crystal	theory	d_min(Pt–Si), adsorbate Pt to surface Si [angstrom]	shortest Pt_ads–Pt_surf distance [angstrom]	d_Pt–C of the adsorbed species [angstrom]	d_C–H of the adsorbed species [angstrom]
surface-bound Pt(CH3) on PtSi (011) in the b < a < c axis setting, Si-terminated	rev-vdW-DF2	2.30	2.88	2.05	1.10